Computed values

InSn2Sb (I-42d) (type: NaFeO2) was studied in a second structure type, where its change of volume to the α-NaFeO2-type form equals -21.0 % and its calculated change of the functional's gap to the α-NaFeO2-type form equals 0.00 eV.

Within the relaxation of a second structure type (LDA), chalcopyrite MgSiP2 (type: NaFeO2) is found to have a change of volume to the α-NaFeO2-type form of -20.8 % and a calculated change of the functional's gap to the α-NaFeO2-type form of -1.12 eV.